First-principles data

At the PBEsol level, Br substituting for O (2-fold site) in wolframite-type InVO4 (space group P2/c) (1 in 16) shows a net spin moment of the cell of 1 μB and a largest spin moment on one atom of 0.612 μB.

According to HSE06+D3(BJ), the point defect Ru_{In} in beta-InSe (space group No. 194) (1/16 substitution) (remark: doubtful) has a net spin moment of the cell of 0.500 μB and a largest spin moment on one atom of 0.454 μB.

At the r²SCAN level, the neutral point defect V_{Na} in NaC₂O₂ (space group No. 14) (cell size N_atoms = 40) shows a net spin moment of the cell of 1 μB and a largest spin moment on one atom of 0.061 μB.

At the rev-vdW-DF2 level, the point defect Si_{Ga} (next to 1 In and 3 Se) in In₂GaTeSe₂ (space group No. 156) (x_Si = 16.7%) (remark: doubtful) shows a net spin moment of the cell of 0.244 μB and a largest spin moment on one atom of 0.023 μB.

At the r²SCAN level, the point defect Sb_{Mn} in quadruple perovskite CaCu₃Mn₄O₁₂ (space group No. 204) (1/8 substitution) (remark: doubtful: the run may have ended in a false, metastable or unconverged electronic or spin state) shows a net spin moment of the cell of 27.97 μB.

According to LDA, the neutral point defect V_{Ge} (site 2 of 3) in SiGe (space group No. 187) (cell size N_atoms = 36) (remark: doubtful: the moment doesn't fit the electron count, so bands are partly filled on this k-mesh) has a net spin moment of the cell of 0.632 μB and a largest spin moment on one atom of 0.233 μB.

At the PBEsol level, a neutral C interstitial in Ni7Si (space group Fm-3m) (32-atom cell) (remark: doubtful) shows a net spin moment of the cell of 6.41 μB.

According to r2SCAN+rVV10, the neutral point defect Clᵢ in Fr₂MoOCl₅ (space group No. 107) (cell size N_atoms = 36) (remark: doubtful: the moment doesn't fit the electron count, so bands are partly filled on this k-mesh) has a net spin moment of the cell of 3.783 μB and a largest spin moment on one atom of 0.421 μB.